Computed values

OFR2 gives ordered WSe0.25S1.75 (space group Cm, monoclinic) (remark: doubtful: it includes the strain energy of another functional's geometry) a WSe2–WS2 mixing energy (P63/mmc endmembers as reference) of 2.300 meV per atom.